Simulation summary

According to rVV10, 2H-TaSe2 (uniaxial [1-100] strain of +1.6%) has a lowest zone-centre optic mode frequency (negative when imaginary) of 15.07 cm^-1.

At the HSE12 level, CaScCu2Si2 (space group P-3m1) shows an elastic constant C33 of 91.11 GPa, an elastic constant C44 of 41.65 GPa, a polycrystalline Poisson's ratio ν (Hill average) of 0.235, a polycrystalline longitudinal sound velocity of 5.953 km/s, an aggregate shear-wave velocity VS of 3.503 km/s and an elastic Debye temperature θD of 442.3 K.